Calculated properties

Compound; System; Functional; Remark; Lower limit of log10 of the uptake rate on Cu(111) over that on chlorinated cristobalite (150 °C); Lower limit of log10 of the uptake rate on Cu(111) over that on chlorinated cristobalite (250 °C); Lower limit of log10 of the uptake rate on Cu(111) over that on chlorinated cristobalite (350 °C); Upper limit of log10 of the uptake rate on Cu(111) over that on chlorinated cristobalite (150 °C); Upper limit of log10 of the uptake rate on Cu(111) over that on chlorinated cristobalite (250 °C); Upper limit of log10 of the uptake rate on Cu(111) over that on chlorinated cristobalite (350 °C)
bare Cu(111) versus α-cristobalite SiO2(101) with 4.9 Cl per nm²; initial uptake of HfCl4 with no inhibitor, precursor at 10 Pa; transition-state theory on rev-vdW-DF2//r²SCAN+rVV10 (no better than guessing on published processes); "this method missed its lab check on sticking probabilities; first steps on ideal surfaces, not a film's selectivity; the limits are for a further step that takes 1 s or no time; this approach missed its lab check on selectivity"; 22.9; 16.4; 12.0; 37.5; 33.6; 30.8